Calculated properties

1. aqueous [Ce(C₅HF₆O₂)(H₂O)₆]²⁺ ion, square antiprismatic, doublet, ligand bound by 2 carbonyl O; ligand, in any protonation state: hexafluoroacetylacetonate: ωB97M-V/SMD//B3LYP-D4 with no outer waters WBI(Ce–O), ligand carbonyl 0.38, lowest Ce–O(H2O) WBI 0.30, maximum Ce–OH₂ Wiberg bond index 0.32